Task: estimate the HSE06 result for rhombohedral ordered Hg0.25Zn0.75S0.75Te0.25 (space group No. 160) (-0.8% uniaxial strain along [1-100]).
Answer: calculated band-gap energy 0.0 eV

As measured, ZnTe (F-43m) has a band gap of 2.28 eV (cubic, 300 K, direct).
Q: What does GLLB-SC give for cubic ZnTe (space group No. 216)?
A: The calculated band-gap energy is 2.0 eV.

Task: estimate the HSEsol result for trigonal Ga3NPSb (space group No. 156).
Answer: calculated band-gap energy 0.0 eV

Q: What does r²SCANh give for tetragonal Zn3S2Te (space group No. 119)?
A: The calculated band-gap energy is 2.2 eV.